Simulation summary

r2SCAN run on LuMgNO (space group P4/mmm), +3% biaxial strain in the (110) plane, other dimensions held finished: ⟨dNN⟩ = 2.299 Å, shortest Mg nearest-neighbour distance = 2.299 Å, maximum first-shell bond length around magnesium = 2.375 Å
r2SCAN run on rhombohedral Al4C3 (space group R-3m), +3.6% shear strain between [0001] and [11-20] finished: ⟨dNN⟩ = 1.958 Å, shortest Al nearest-neighbour distance = 1.915 Å, maximum first-shell bond length around aluminum = 2.160 Å
PBEsol run on Rb2NaLiS2 (space group P-4m2), on the lattice of K2NaLiS2 finished: ⟨dNN⟩ = 2.834 Å, average of the 9 shortest interatomic distances from the Rb site = 3.312 Å
PBEsol run on Ru3TaGe2 (space group P4/mmm), +1.6% strain along the [001] axis, no transverse cell relaxation finished: ⟨dNN⟩ = 2.614 Å, shortest Ge nearest-neighbour distance = 2.573 Å, maximum first-shell bond length around germanium = 2.620 Å
r2SCAN run on Bi2CaSrB2S8 (space group Cm) finished: ⟨dNN⟩ = 2.167 Å, b-axis lattice constant = 6.202 Å, avg. distance from Ca to its 9 NNs = 3.151 Å
r²SCAN+D3(BJ) run on LuAt3 (space group Cmcm), on the lattice of LaAt3 finished: ⟨dNN⟩ = 3.219 Å, average of the 8 shortest interatomic distances from the Lu site = 3.339 Å
r2SCAN run on Ga3InPSb3 (space group P3m1), -3% strain along the [1-100] axis, no transverse cell relaxation finished: ⟨dNN⟩ = 2.567 Å, shortest Sb nearest-neighbour distance = 2.596 Å, maximum first-shell bond length around antimony = 2.726 Å
PBEsol run on ordered Sc0.6Ga0.4N (space group C2/m), same cell size and shape as Sc3In2N5 finished: ⟨dNN⟩ = 2.214 Å, average of the 6 shortest interatomic distances from the Ga site = 2.253 Å